First-principles data

orthorhombic Li2La2Si3 in No. 63 was studied in r²SCAN, where its mean interband ε2 from 800 to 2500 nm equals 19. Within r2SCAN+rVV10, tetragonal InGa2Se4 in No. 111 is found to have a mean interband ε2 from 800 to 2500 nm of 2.1.